First-principles data

formula	symmetry	system	method	remark	average electron effective mass [mₑ]
C<sub>4</sub>H<sub>12</sub>F<sub>4</sub>O<sub>2</sub>Se<sub>2</sub>Sn<sub>2</sub>	P-1	-2.4% uniaxial strain along [100]	rVV10	-	1.30
Mg<sub>3</sub>STe<sub>2</sub>	Imm2	-	PBEsol	-	0.20
Rb2SrCaAsP	Pm	-1.5% uniaxial strain along [100]	HSE06	-	0.25
C<sub>8</sub>H<sub>6</sub>N<sub>2</sub>O<sub>2</sub>S<sub>4</sub>	P-1	at 0.5 GPa	rVV10	doubtful: the cell isn't fully relaxed	0.85